First-principles data

| formula | symmetry | system | theory | remark | result |
|---|---|---|---|---|---|
| 4H-SiC | - | Ti_Si-O_i, 4H polytype, charge +1, spin 1/2, on the quasi-cubic site of Si, about Cs symmetry, nucleus: Si with 1 O at 1.69 Å and 3 C at 1.83 to 1.86 Å, 2.67 Å from the atom with the most spin | HSE | the isotropic part lacks core polarization | isotropic ²⁹Si hyperfine coupling a -20.2 MHz; axial ²⁹Si hyperfine coupling b (A∥ = a + 2b) -3.93 MHz |
| otherwise clean (110)-oriented InAs surface | - | reaction PH3(g) + CH3* → PH2* + CH4(g) (exchange with a surface group; the molecule's H atom bonds to the surface group's C atom, and the rest of the molecule stays on the surface) at a surface In atom, H on an adjacent As, 1.57 nm² surface cell | transition-state theory on r2SCAN+rVV10 | not checked against measurements | log10 of the rate of crossing the barrier in s⁻¹ (from the gas at 1 Torr, per free site, 400 °C) -0.3; log10 of the rate of crossing the barrier in s⁻¹ (from the gas at 1 Torr, per free site, 550 °C) 0.1; log10 of the rate of crossing the barrier in s⁻¹ (from the gas at 1 Torr, per free site, 700 °C) 0.4; log10 of the rate constant of crossing the barrier in s⁻¹ (from the adsorbed state, 400 °C) 4.5; log10 of the rate constant of crossing the barrier in s⁻¹ (from the adsorbed state, 550 °C) 5.8; log10 of the rate constant of crossing the barrier in s⁻¹ (from the adsorbed state, 700 °C) 6.7 |
| α-cristobalite SiO2(101) surface with 4.9 single silanol groups per nm² | - | band of the bend of OH bonded to Si (mixed with the Si-O stretch of OH bonded to Si; motion of the slab's own bonds; 2 modes per cell) at the reacting site before the step O-H* + SiMe3(OEt) → O-SiMe2(OEt)* + CH4, cell area 1.6 nm² | r2SCAN+rVV10 | such values missed their lab check in r2SCAN+rVV10 | harmonic wavenumber (intensity-weighted mean) 982 cm-1 |
| Mn-for-Ti substitution at one site 0.2 Å below the TiN(100) surface | - | - | r2SCAN+rVV10 on rescaled rev-vdW-DF2 geometries | the same calculation in rev-vdW-DF2 missed its lab check on pure metals | substitution energy (Mn taken from a free Mn atom, Ti returned to solid Ti) -0.91 eV; segregation energy (from the like site 4.2 Å deep, negative if this site is favored) -0.38 eV |
| polar orthorhombic (Pca21) Hf0.5Zr0.5O2 | - | uniform cation-plane-crossing switching path through Pbcm (oxygen crosses), (011) film, ε_biax = +1%, one quasirandom Hf16Zr16O64 cell | GGA-PBEsol | the same calculation in r2SCAN+rVV10 missed its lab check; real films switch at far lower fields | intrinsic coercive field from the path's steepest slope (forward) 15.9 MV/cm; intrinsic coercive field from the path's steepest slope (backward) 16.0 MV/cm |
| amorphous Ga-Zn-O with Ga:Zn = 2:1 | - | O atom (bonded to 2 Ga and 1 Zn; 2.85 Å from the defect) at an O vacancy holding one H (charge +1; as H on metal; the missing O was bonded to 3 Ga; nearest metals Ga at 1.8 Å, Ga at 1.9 Å, Ga at 2.8 Å, Ga at 3.5 Å and Ga at 3.7 Å) | HSE06 on r2SCAN geometries | such values missed their lab check; a learned potential made the glass; includes a lasting rearrangement of the glass | quadrupole coupling C_Q of ¹⁷O 6.13 MHz |
| diamond cubic Si | Fd-3m | C on Si's site next to In on Si's site, charge 0, spin 1/2, about Cs symmetry, nucleus: Si with 4 Si at 2.36 Å, 3.78 Å from the atom with the most spin, mean of 2 alike, the lower in isotropic coupling's size of 2 such | DD-PBE0 on HSE06 geometries | the cell is far too small for this state | net spin on the atom (in its Voronoi cell) 0.012 electrons |
| OH on I/Mo(321) at an I precoverage of 5.4 atoms/nm² | - | surface cell area 1.11 nm² | r2SCAN+rVV10//rev-vdW-DF2 | the same calculation in rev-vdW-DF2 missed its lab check on clean surfaces | formation energy (against H2O(g) and H2(g)) -1.26 eV; change in adsorption energy from the clean surface (positive if weaker) 0.73 eV |
| clean (001)-oriented monoclinic HfO2 surface | - | surface Hf atom (bonded to 6 O; 0.8 Å below the adsorbate-free surface's top heavy atom) beside intact adsorbed SiMe3Cl, surface coverage 0.95 nm⁻² | r2SCAN ΔSCF on r2SCAN+rVV10 geometries | its lab check passed, but had no case like this; the surface is metastable, as it has a lower form; its calibration, in a metal, may not carry over; at best metastable, as a reacted form is lower; a bond of the surface opens; less sure for a transition metal in a compound | core-level Hf 4f7/2 binding energy (from the vacuum level of the adsorbate-free surface, calibrated to one measured line) 21.90 eV |
| hexagonal WC | P-6m2 | In diffusion via vacancies, substitutional on the W site, paired with a W vacancy, chemical potentials limited by the elemental phases or spontaneous vacancy formation, competing compounds neglected | optB86b-vdW on r2SCAN geometries | the same calculation in r2SCAN missed its lab check; diffusion in real samples may be far faster | activation energy of diffusion with equilibrium vacancies (W-rich) 9.80 eV; activation energy of diffusion with equilibrium vacancies (C-rich) 9.31 eV |
| HfO2:Sn (Pca2₁, Sn on 6.25% of cation sites) | - | uniform cation-plane-crossing switching path through Pbcm (oxygen crosses), (001) film, ε_biax = -2%, one quasirandom Hf30Sn2O64 cell | r2SCAN+rVV10 | this method missed its lab check; real films switch at far lower fields | intrinsic coercive field from the path's steepest slope (forward) 21.2 MV/cm; intrinsic coercive field from the path's steepest slope (backward) 20.9 MV/cm |
| amorphous In-Ga-Zn oxide (In:Ga:Zn = 1:4:1) | - | In atom (bonded to 5 O at 2.06 to 2.20 Å), defect-free, quenched sample 3 | r2SCAN with semicore states | such values missed their lab check, which had only other elements; a learned potential made the glass | quadrupole coupling C_Q of ¹¹⁵In 315 MHz |